DFT results

| Compound | Symmetry | System | Theory | Product of bulk resistivity and electron mean free path for current along a, with constant mean free path [×10⁻¹⁶ Ω m²] | c-axis ρ₀λ figure of merit in the constant-mean-free-path approximation [×10⁻¹⁶ Ω m²] | Resistivity scaling figure of merit ρλ (constant-λ approximation, from orientation-averaged σ) [×10⁻¹⁶ Ω m²] |
|---|---|---|---|---|---|---|
| Nb2OsB2 | P4/mnc | r2SCAN structure | LAK | 19.3 | 16.5 | 18.3 |